DFT results

| Crystal | Symmetry | Case | Method | Remark | Result | experiment |
|---|---|---|---|---|---|---|
| VCo2PtSi2 | P21/m, monoclinic | - | SevenNet-l3i5 (machine-learned potential) | - | Hill-averaged shear modulus GH 59.56 GPa; VRH-averaged elastic modulus E 162.9 GPa; VRH Poisson's ratio 0.367; polycrystalline longitudinal sound velocity 5.484 km/s; polycrystalline transverse sound velocity 2.511 km/s; θD from the mean sound velocity 364.9 K | - |
| Ru2Cu5Al5 | R3 | - | AM05 | - | DOS near EF (about ±0.4 eV) 0.441 states/eV per atom | - |
| InYAl4N6 | P3m1, trigonal | - | PET-MAD-S 1.6 (machine-learned potential) | - | lowest ω_opt(Γ) (< 0 if imaginary) 41.81 cm^-1 | - |
| Fe6CoPt | P4/mmm, tetragonal | -3% uniaxial strain parallel to [110] | r²SCAN | - | DOS near EF (about ±0.2 eV) 0.398 states/eV per atom; spin polarisation of the electronic states near the Fermi level -36.98 %; largest local spin magnetic moment μ_spin 3.136 Bohr magnetons | - |
| Pb3NiRhO6 | R-3c, rhombohedral | - | PBE+U | - | magnetic moment per atom 0.09 Bohr magnetons per atom | - |
| rutile-type tantalum dioxide | - | - | GGA-PBE | - | DOS near EF (about ±0.2 eV) 0.420 states/eV per atom | - |
| Tb3Al | Pm-3m, cubic | - | GGA-PBE | - | DOS near EF (about ±0.2 eV) 4.189 states/eV per atom; Fermi velocity averaged over the Fermi surface 0.785 10⁵ m/s; spin polarisation of the electronic states near the Fermi level -72.31 %; largest local spin magnetic moment μ_spin 5.741 Bohr magnetons | - |
| HfTi4Se10 | P-3m1, trigonal | (0001) in-plane biaxial strain of +0.75% | PBE+D3(BJ) | - | unit-cell parameter a 3.561 Å; unit-cell parameter c 29.31 Å; mass density 5.984 g/cc; mean distance to the closest neighbouring atom 2.573 Å; shortest Hf–neighbor distance in the first coordination shell 2.638 Å; maximum first-shell Hf–neighbour separation r_max 2.638 Å | - |
| AuCdSn8 | C222, orthorhombic | - | GGA-PBE | doubtful | DOS near EF (about ±0.2 eV) 0.349 states/eV per atom | - |
| Sc2ZrAs2S2 | Pmmm, orthorhombic | (010) in-plane biaxial strain of -1.5% | SevenNet-l3i5 (machine-learned potential) | - | average volume per atom 21.1 Å³/atom | - |
| TiSnS4 | P3m1, trigonal | 0.5 GPa | PBE+D3(BJ) | - | calculated direct band gap 0.551 eV | - |
| LiH | Fm-3m | +1% uniaxial strain along [111] | GGA-PBE | - | static dielectric constant 15.1 | unstrained LiH (Fm-3m): static permittivity 13.2 (298 K, 6Li isotope) |
| MgZn2S2Se | P3m1, trigonal | - | GGA-PBEsol | - | average volume per atom 21.4 Å³/atom | - |
| 4H-silicon carbide | - | (0001) in-plane biaxial strain of -1.2% | HSE06@PBE | - | calculated direct band gap 4.373 eV | unstrained SiC (3C, F-43m): smallest direct gap 6.0 eV (298 K) |
| NaLiS2 | P63/mmc | +2.25% biaxial strain in the (0001) plane | r²SCAN | - | me* 0.46 mₑ | - |
| antifluorite magnesium germanide | - | - | r²SCAN | - | heat of formation -0.35 eV/atom | formation enthalpy -115 kJ/mol |